Calculated properties

compound & system & theory & remark & Pd 3d5/2 core-level binding energy relative to E$_F$ (calibrated against one experimental peak) [eV] & Pd 3d5/2 relative binding energy (substrate line set to zero) [eV] & initial-state Pd 3d5/2 chemical shift referenced to the substrate signal [eV] & screening component of the substrate-referenced palladium 3d5/2 binding-energy shift [eV] \\
\hline
clean Pd(111) & surface Pd atom (bonded to H and 9 Pd; level with the adsorbate-free surface's top heavy atom; one of 6 alike) beside reacted GeH4 (split into GeH (on Pd) and 3 × H (on Pd)), surface coverage 0.95 nm⁻² & r2SCAN ΔSCF on r2SCAN+rVV10 geometries & its lab check passed, but had no case like this; other products may be lower & 335.11 & 0.03 & -0.25 & 0.28 \\